DFT results

Al3Sc (Pm-3m), randomly placed interstitial N atoms, 2.9 per 100 lattice sites | DFT-PBEsol | RMS atomic displacement from lattice sites 0.04 Å | largest principal strain against the perfect crystal at equal volume (in any cell, uncertain by up to 2 points) 0.4 % | average interstitial–Al coordination number 4 | average interstitial–Sc coordination number 2
TaC (Fm-3m, no. 225), randomly placed Ta vacancies, 6% of Ta sites, equivalent to 2.9 per 100 total lattice sites | DFT-PBEsol | RMS atomic displacement from lattice sites 0.05 Å | largest principal strain against the perfect crystal at equal volume (in any cell, uncertain by up to 2 points) 0.1 %
TiAl2 (Cmmm, no. 65), antisite disorder, LRO parameter 0.74, ordered = 1, random = 0 | DFT-PBEsol | RMS atomic displacement from lattice sites 0.08 Å | largest principal strain against the perfect crystal at equal volume (in any cell, uncertain by up to 2 points) 0.9 %
AlNi (Pm-3m, no. 221), randomly placed interstitial H atoms, concentration of 2.8 per 100 host sites | DFT-PBEsol | RMS atomic displacement from lattice sites 0.04 Å | largest principal strain against the perfect crystal at equal volume (in any cell, uncertain by up to 2 points) 0.3 % | average interstitial–Ni coordination number 2
TiN (Fm-3m, no. 225), randomly placed Ti vacancies, 12% of Ti sites, equivalent to 5.8 per 100 total lattice sites | DFT-PBEsol | RMS atomic displacement from lattice sites 0.11 Å | largest principal strain against the perfect crystal at equal volume (in any cell, uncertain by up to 2 points) 0.2 %
ZrN (Fm-3m, no. 225), randomly placed Si atoms on Zr sites, 24% of Zr sites, equivalent to 12.0 per 100 total lattice sites | DFT-PBEsol (remark: the lattice partly rebuilt itself on relaxing) | RMS atomic displacement from lattice sites 0.35 Å | largest principal strain against the perfect crystal at equal volume (in any cell, uncertain by up to 2 points) 0.9 %
TaN (P-6m2), randomly placed O atoms on N sites, 11.8 per 100 lattice sites, or 24% of the N sites | DFT-PBEsol | RMS atomic displacement from lattice sites 0.03 Å | largest principal strain against the perfect crystal at equal volume (in any cell, uncertain by up to 2 points) 1.0 %
Al (Fm-3m, no. 225), randomly placed interstitial B atoms, concentration of 5.8 per 100 host sites | DFT-PBEsol | RMS atomic displacement from lattice sites 0.09 Å | largest principal strain against the perfect crystal at equal volume (in any cell, uncertain by up to 2 points) 0.6 % | average interstitial–Al coordination number 6
ReAl6 (Cmcm, no. 63), antisite disorder, LRO parameter 0.00, ordered = 1, random = 0 | DFT-PBEsol (remark: the perfect host distorts too; the lattice partly rebuilt itself on relaxing; a cell changed shape, which a film might not allow; not fully relaxed) | RMS atomic displacement from lattice sites 0.88 Å | largest principal strain against the perfect crystal at equal volume (in any cell, uncertain by up to 2 points) 4.7 %
Al2Cu (I4/mcm, no. 140), randomly placed interstitial N atoms, concentration of 2.9 per 100 host sites | DFT-PBEsol | RMS atomic displacement from lattice sites 0.08 Å | largest principal strain against the perfect crystal at equal volume (in any cell, uncertain by up to 2 points) 1.1 % | average interstitial–Al coordination number 4
Ti (P63/mmc), randomly placed Al atoms on Ti sites, 6.2 per 100 lattice sites | DFT-PBEsol | RMS atomic displacement from lattice sites 0.05 Å | largest principal strain against the perfect crystal at equal volume (in any cell, uncertain by up to 2 points) 0.4 %
TiSi2 (Fddd, no. 70), randomly placed interstitial H atoms, concentration of 2.9 per 100 host sites | DFT-PBEsol | RMS atomic displacement from lattice sites 0.04 Å | largest principal strain against the perfect crystal at equal volume (in any cell, uncertain by up to 2 points) 0.2 % | average interstitial–Si coordination number 2 | average interstitial–Ti coordination number 2
LuAl2 (Fd-3m, no. 227), randomly placed Lu atoms on Al sites, 9% of Al sites, equivalent to 5.9 per 100 total lattice sites | DFT-PBEsol | RMS atomic displacement from lattice sites 0.09 Å | largest principal strain against the perfect crystal at equal volume (in any cell, uncertain by up to 2 points) 0.4 %
Ta (Im-3m, no. 229), randomly placed interstitial O atoms, concentration of 3.0 per 100 host sites | DFT-PBEsol | RMS atomic displacement from lattice sites 0.11 Å | largest principal strain against the perfect crystal at equal volume (in any cell, uncertain by up to 2 points) 0.5 % | average interstitial–Ta coordination number 6
NbSi2 (P6222), antisite disorder, long-range order parameter 0.90, where 1 is ordered and 0 random | DFT-PBEsol | RMS atomic displacement from lattice sites 0.12 Å | largest principal strain against the perfect crystal at equal volume (in any cell, uncertain by up to 2 points) 0.8 %
PdAl (P213), randomly placed Al vacancies, 6.2 per 100 lattice sites, or 12% of the Al sites | DFT-PBEsol | RMS atomic displacement from lattice sites 0.05 Å | largest principal strain against the perfect crystal at equal volume (in any cell, uncertain by up to 2 points) 0.3 %
W2N (I41/amd), randomly placed Si atoms on W sites, 6.2 per 100 lattice sites, or 9% of the W sites | DFT-PBEsol (remark: many defects may have changed form on relaxing) | RMS atomic displacement from lattice sites 0.21 Å | largest principal strain against the perfect crystal at equal volume (in any cell, uncertain by up to 2 points) 1.2 %
Ru (P6_3/mmc, no. 194), randomly placed P atoms on Ru sites, concentration of 12.0 per 100 host sites | DFT-PBEsol | RMS atomic displacement from lattice sites 0.21 Å | largest principal strain against the perfect crystal at equal volume (in any cell, uncertain by up to 2 points) 1.1 %